Computed values

Formula; Space group; System; Method; Remark; top zone-centre optical mode [1/cm]
Cu2S3; Fdd2; -; PET-OMat-S (machine-learned potential); without LO-TO splitting; 333
rhombohedral LaF2Cl; R-3m; -; rVV10; without LO-TO splitting; 370
cubic LiScAuAl; F-43m; -; DFT (r2SCAN); without LO-TO splitting; 378
cubic cobalt monogermanide; -; -; HISS; without LO-TO splitting; 321
trigonal KGeO6I; P312; -1.2% uniaxial strain along [1-100]; DFT (r2SCAN); without LO-TO splitting; 720
half-Heusler ZrPtPb; -; -; DFT (r2SCAN); without LO-TO splitting; 173
AgCr4NiS8; F-43m; -; PET-OMat-S (machine-learned potential); without LO-TO splitting; 396
rhombohedral Rb3YBr6; R-3; -; SevenNet-0 (machine-learned potential); without LO-TO splitting; 170
KMgAgTe2; I-4m2; -; DFT (PBEsol); without LO-TO splitting; 258
orthorhombic IrCu2Al4; Cmmm; -; PET-OMat-S (machine-learned potential); without LO-TO splitting; 383
trigonal B5AlP4As2; P3m1; -; PET-MAD-S 1.6 (machine-learned potential); without LO-TO splitting; 825
Al7P6Sb; R3m; -; DFT (PBEsol); without LO-TO splitting; 455